With transition-state theory on HSE06-D3(BJ)//r2SCAN+rVV10 with a ωB97M-V cluster correction, we obtain for the etch step (*O)3SiF + H2O(g) → (*O)2SiF(OH) + *OH (H2O breaking the Si-O back bond; biaxially strained by -4%) on α-cristobalite SiO2(101) surface with 4.9 single silanols/nm² (1.50 nm² cell) (remark: r2SCAN+rVV10 missed its lab check on barriers) a log₁₀[r(1 Torr, 25 °C)/s⁻¹] for reaction from the gas phase (r per free site) of -19.4, a log₁₀[r(1 Torr, 250 °C)/s⁻¹] for reaction from the gas phase (r per free site) of -10.3, a log₁₀[r(1 Torr, 600 °C)/s⁻¹] for reaction from the gas phase (r per free site) of -5.3, a log₁₀ of the surface reaction rate constant k (s⁻¹) from the adsorbed state at 25 °C of -19.2, a log₁₀ of the surface reaction rate constant k (s⁻¹) from the adsorbed state at 250 °C of -5.9 and a log₁₀ of the surface reaction rate constant k (s⁻¹) from the adsorbed state at 600 °C of 1.2.